Experimentally, Hf0.5Ti0.5O2 (orthorhombic, Pbcn) has an optical gap of 3.42 eV (film, annealed, indirect allowed transition, XPS Hf:Ti 0.38:0.62, optical absorption). With PBE+U, we obtain for ordered Hf0.5Ti0.5O2 (I-4m2) a theoretical band gap of 2.52 eV.
Calculations on magnesium manganese germanide (MgMnGe4) (I4/mcm) with DFT (PBE) yield a lattice constant a of 6.179 Å and a cell parameter along the c axis of 10.67 Å.
Calculations on KScPb2S6 (Amm2) with r2SCAN meta-GGA yield a ΔEf of -0.81 eV/atom.
Calculations on GaAlS3 (Cm) with DFT (PBEsol) (remark: doubtful) yield a mh* (harmonic average over directions) of 0.874 m_0.
With DFT (PBE), we obtain for niobium nickel boride (Nb7Ni6B8) (P6/m) a maximum local spin moment of 0.000 μ_B.
With PBE+D3(BJ), we obtain for SrBiCuO3 (Cmcm) a conduction-band effective mass of 0.79 m_0.
Calculations on cesium tungsten oxide (CsW3O9) (P6/mmm) (uniaxial [0001] strain of -1%) with SevenNet-l3i5 (machine-learned potential) yield a ΔE vs. the undeformed cell of 2.238 meV/atom and an axial stress under uniaxial loading (tensile positive) of -4.940 GPa.
With DFT (PBEsol), we obtain for Y2ScBN4 (Cm) a ΔEf of -1.28 eV/atom.